{"compound": "Re-doped 2H-MoS2 (P63/mmc) with 2% of Mo sites substituted (3.7×10²⁰ cm⁻³)", "system": "bulk layered material, ordered neutral dopants, lattice constants fixed at pristine r2SCAN+rVV10 values, SOC neglected", "method": "r2SCAN on r2SCAN+rVV10 geometries", "remark": "not checked against measurements", "shift on doping of the lowest level into which the conduction band edge splits [eV]": -0.041, "spectral weight of the lowest level into which the conduction band edge splits [%]": 79, "shift on doping of the second-lowest level into which the conduction band edge splits [eV]": 0.004, "spectral weight of the second-lowest level into which the conduction band edge splits [%]": 16}
{"compound": "Si3Ge:S (P-4m2, [S] = 7.5×10²⁰ cm⁻³, 6.25% of Ge sites)", "system": "ordered alloy supercell, periodic charge-neutral doping, pristine r2SCAN lattice constants, SOC not included", "method": "LAK on r2SCAN geometries", "remark": "not checked against measurements; its carriers are neither clearly free nor bound; the conduction band edge is ill-defined", "shift on doping of the lowest level into which the conduction band edge splits [eV]": -0.351, "spectral weight of the lowest level into which the conduction band edge splits [%]": 65, "shift on doping of the second-lowest level into which the conduction band edge splits [eV]": 0.207, "spectral weight of the second-lowest level into which the conduction band edge splits [%]": 24}
{"compound": "4H-SiC (space group P6₃mc) with 1.56% of the Si atoms replaced by Ti (7.6×10²⁰ cm⁻³)", "system": "dopants: neutral and periodic, site: quasi-cubic, neighbors: 4 C, lattice: undoped r2SCAN, site symmetry: 3m, SOC: off", "method": "LAK on r2SCAN geometries", "remark": "not checked against measurements; another form is close in energy, and other methods may prefer it", "shift on doping of the lowest level into which the conduction band edge splits [eV]": -0.119, "spectral weight of the lowest level into which the conduction band edge splits [%]": 47, "shift on doping of the second-lowest level into which the conduction band edge splits [eV]": -0.015, "spectral weight of the second-lowest level into which the conduction band edge splits [%]": 30, "shift on doping of the third-lowest level into which the conduction band edge splits [eV]": 0.149, "spectral weight of the third-lowest level into which the conduction band edge splits [%]": 16}
{"compound": "In2O3:Bi (Ia-3, [Bi] = 4.8×10²⁰ cm⁻³, 1.56% of In sites)", "system": "ordered neutral dopants, site CN = 6 (O neighbors), undoped-host lattice (r2SCAN), site sym. -3, w/o SOC", "method": "TASK on r2SCAN geometries", "remark": "not checked against measurements; another form is close in energy, and other methods may prefer it", "shift on doping of the lowest level into which the conduction band edge splits [eV]": -1.638, "spectral weight of the lowest level into which the conduction band edge splits [%]": 13, "shift on doping of the second-lowest level into which the conduction band edge splits [eV]": 0.165, "spectral weight of the second-lowest level into which the conduction band edge splits [%]": 86}